PBEsol ΔSCF on r2SCAN+rVV10 geometries gives an O atom (in HO2; bonded to O, and to 2 In of the surface) of reacted H2O2 (split into HO2 (on In) and H (on O)) on bare (111) surface of cubic bixbyite In₂O₃ (θ = 0.56 nm⁻²) (remark: other products may be lower; less sure, as electrons probably drifted into a level that the hole pulls down) an O 1s binding energy (referenced to the vacuum level of the adsorbate-free surface, calibrated to one measured line) of 537.31 eV and an EB(O 1s) − EB(substrate O 1s) of 2.20 eV.
HSE06 ΔSCF on r2SCAN+rVV10 geometries predicts that an O atom (bonded to H and C, and to Zn of the surface; donating an H bond to O) of intact adsorbed MeOH on wurtzite ZnO(10-10) face after fluorination to 11.9 F atoms per nm² (θ = 0.75 nm⁻²) (remark: its lab check passed, but had no case like this; the surface is metastable, as it has a lower form) has an O 1s binding energy (referenced to the vacuum level of the adsorbate-free surface, calibrated to one measured line) of 539.08 eV and an EB(O 1s) − EB(substrate O 1s) of 1.84 eV.